LAK ΔSCF on r2SCAN geometries run on amorphous In-Ga-Zn oxide (In:Ga:Zn = 1:3:6), Zn atom (neighbours O at 1.93, 1.99 and 2.00 Å; H at 1.65 Å; nearest metal Zn at 2.84 Å; 1.65 Å from the defect) at an O vacancy holding one H (charge -1; as H on metal; the missing O was bonded to 1 In, 1 Ga and 2 Zn; nearest metals Zn at 1.9 Å, Zn at 2.0 Å, Ga at 2.0 Å, In at 2.2 Å and Zn at 2.8 Å) (remark: not checked against measurements; a learned potential made the glass; it may ionize in a larger cell; metals trap two of the electrons, and in HSE06 such forms are almost never as stable as charge +1; without the cell's charged background, about 0.2 eV higher per unit of positive charge) finished: XPS chemical shift ΔEb of the Zn 2p level relative to its mean in the defect-free film = 0.21 eV
r2SCAN ΔSCF run on amorphous In-Zn mixed oxide with a molar In-to-Zn ratio of 1:2, Zn atom (with a share of the trapped electrons; neighbours O at 1.98, 2.01 and 2.04 Å; nearest metal In at 2.56 Å; 1.89 Å from the defect) at an O vacancy holding one H (charge -1; as H on metal; the missing O was bonded to 2 In and 2 Zn; nearest metals Zn at 1.9 Å, In at 1.9 Å, Zn at 2.4 Å, In at 2.6 Å and Zn at 3.0 Å) (remark: not checked against measurements; a learned potential made the glass; it may ionize in a larger cell; metals trap two of the electrons, and in HSE06 such forms are almost never as stable as charge +1; without the cell's charged background, about 0.2 eV higher per unit of positive charge) finished: XPS chemical shift ΔEb of the Zn 2p level relative to its mean in the defect-free film = -0.16 eV
HSE06 ΔSCF on r2SCAN geometries run on amorphous Ga-Zn oxide (Ga:Zn = 1:5), Zn atom (neighbours O at 1.96, 1.96 and 2.05 Å; H at 1.68 Å; nearest metal Zn at 2.61 Å; 1.68 Å from the defect) at an O vacancy holding one H (charge -1; as H on metal; the missing O was bonded to 4 Zn; nearest metals Zn at 1.6 Å, Zn at 1.7 Å, Zn at 1.7 Å, Zn at 2.2 Å and Zn at 3.5 Å) (remark: not checked against measurements; a learned potential made the glass; metals trap two of the electrons, and in HSE06 such forms are almost never as stable as charge +1; without the cell's charged background, about 0.2 eV higher per unit of positive charge) finished: XPS chemical shift ΔEb of the Zn 2p level relative to its mean in the defect-free film = 0.29 eV